At the r2SCAN meta-GGA level, AgAsOS (P2$_1$) shows a mean Bader charge (Ag) of 0.42 e, a mean Bader charge (As) of 1.50 e, a mean Bader charge (O) of -1.22 e and a mean Bader charge (S) of -0.70 e. According to r2SCAN meta-GGA, Ba$_4$Mg$_3$Al (P4/mmm) has a mean Bader charge (Ba) of 0.94 e, a mean Bader charge (Mg) of -0.82 e and a mean Bader charge (Al) of -1.31 e. At the r2SCAN meta-GGA level, Ta$_5$Nb$_5$Si$_6$ (Cm) shows a mean Bader charge (Ta) of 0.71 e, a mean Bader charge (Nb) of 0.80 e and a mean Bader charge (Si) of -1.25 e. According to r2SCAN meta-GGA, SrSO4 (P6422) has a mean Bader charge (Sr) of 1.72 e, a mean Bader charge (S) of 4.09 e and a mean Bader charge (O) of -1.45 e. According to r2SCAN meta-GGA, SrPd$_2$Zn$_2$ (I4/mmm) has a mean Bader charge (Sr) of 1.41 e, a mean Bader charge (Pd) of -0.81 e and a mean Bader charge (Zn) of 0.11 e. At the r2SCAN meta-GGA level, LaPt$_2$SbAs (P4/nmm) shows a mean Bader charge (La) of 1.67 e, a mean Bader charge (Pt) of -0.93 e, a mean Bader charge (Sb) of 0.30 e and a mean Bader charge (As) of -0.11 e. According to r2SCAN+rVV10, RbCaTaS$_4$ (P2$_1$/m) has a mean Bader charge (Rb) of 0.84 e, a mean Bader charge (Ca) of 1.55 e, a mean Bader charge (Ta) of 2.04 e and a mean Bader charge (S) of -1.11 e. At the r2SCAN+rVV10 level, C$_{17}$H$_{15}$BrO$_4$ (P$\bar{1}$) shows a mean Bader charge (C) of 0.21 e, a mean Bader charge (H) of 0.07 e, a mean Bader charge (O) of -1.16 e and a mean Bader charge (Br) of -0.08 e. According to r2SCAN meta-GGA, CuAg$_8$ (Immm) has a mean Bader charge (Cu) of 0.12 e and a mean Bader charge (Ag) of -0.01 e. According to r2SCAN+rVV10, K2Ca3Br8 (C2/m) has a mean Bader charge (K) of 0.86 e, a mean Bader charge (Ca) of 1.56 e and a mean Bader charge (Br) of -0.80 e. At the r2SCAN meta-GGA level, Pb2HgF6 (Immm) shows a mean Bader charge (Pb) of 1.63 e, a mean Bader charge (Hg) of 1.36 e and a mean Bader charge (F) of -0.77 e. At the r2SCAN+rVV10 level, C14H17NO2 (P21) shows a mean Bader charge (C) of 0.21 e, a mean Bader charge (H) of 0.04 e, a mean Bader charge (O) of -1.17 e and a mean Bader charge (N) of -1.26 e.